First-principles data

| Formula | System | Theory | Remark | Shortest bond length O-Ga [Å] | Longest bond length O-Ga [Å] | Bond length O-C (to the adsorbate) [Å] |
|---|---|---|---|---|---|---|
| bare β-Ga2O3(010) | surface O atom (bonded to 2 Ga, and to C of the adsorbate; 0.9 Å above the adsorbate-free surface's top heavy atom) beside intact adsorbed HCOOH, coverage 0.73 per nm² | r2SCAN+rVV10 | the surface is metastable, as it has a lower form; at best metastable, as a reacted form is lower; a bond of the surface opens | 1.92 | 1.99 | 1.46 |